{"compound": "Y₂Pt₉Ag", "space_group": "P4/mmm", "system": "neutral Y-site vacancy, 24-atom cell, μi = μi(pure element)", "method": "MACE-MPA-0 (machine-learned potential)", "formation energy E_f [eV]": 5.41}